V_O defect in the interface region of a-HfO2 on a-Al2O3, within a-Al2O3, 4.1 Å beyond interface 1, first shell of 3 Al by TASK (remark: one site in one model; a metastable level in HSE06; not converged with the cell's size; the same calculation in HSE06 missed its lab check) -> transition level above valence band of amorphous HfO2 (+1/0) 3.58 eV
V_O + 2 H near the a-HfO2/a-SiO2 interface, 2.0 Å into the a-HfO2 from interface 1 by HISS (remark: one site in one model; a metastable level in HSE06; the passivant doesn't stay bonded at the defect; the defect moves or rebonds away from this site; an unsure charge correction; the same calculation in HSE06 missed its lab check) -> transition level above valence band of amorphous HfO2 (+4/+3) 4.95 eV, transition level above valence band of amorphous HfO2 (+3/+2) 1.20 eV